Simulation summary

Within rev-vdW-DF2, (NO2)H3F4 [Cm] is found to have a volume of 13 A^3/atom.